Simulation summary

## Rb2HgSnSe4 in I-42m
phonons at Γ and the response to a field (r2SCAN+rVV10) results
static permittivity, as AMSET was given it: 9.5
polar phonon's effective energy: 17 meV

## Sr2ScRuO6 in C2/m
r²SCAN results
shear modulus: 68 GPa
Young's modulus: 179 GPa